Simulation summary

compound & symmetry & system & functional & remark & A_iso(¹⁷⁷Hf) [MHz] & axial part (A∥ − A_iso)/2 of the ¹⁷⁷Hf hyperfine tensor [MHz] \\
\hline
monoclinic hafnium oxide & P21/c, monoclinic & pair made of substitutional nitrogen on the oxygen site and hydrogen at an interstitial site, charge -1, spin 1/2, on the O site with 3 Hf at a mean 2.08 Å, about C1 symmetry, nucleus: Hf with 7 O at 2.05 to 2.26 Å, 5.71 Å from the atom with the most spin & PBEsol on HSE06 geometries & hardly checked against measurements for such a metal; this charge is never the stable one; the orbital term is left out, and may be large; the isotropic part lacks core polarization & 17.1 & -0.52 \\
hafnium silicate & I41/amd, tetragonal & pair made of substitutional nitrogen on the oxygen site and an oxygen monovacancy, charge 0, spin 1/2, about Cs symmetry, nucleus: Hf with 1 N at 2.11 Å and 7 O at 2.12 to 2.33 Å, 3.54 Å from the atom with the most spin & PBEsol on HSE06 geometries & this charge is never the stable one; the isotropic part lacks core polarization & 65.9 & 4.09 \\
HfZrO4 & Pc & Al on Hf's site, polar orthorhombic phase, Hf and Zr in alternate (001) planes, charge 0, spin 1/2, about C1 symmetry, nucleus: Hf with 7 O at 2.04 to 2.27 Å, 3.73 Å from the atom with the most spin & r2SCAN on HSE06 geometries & a lower, rearranged state exists; the isotropic part lacks core polarization & -5.54 & 0.12 \\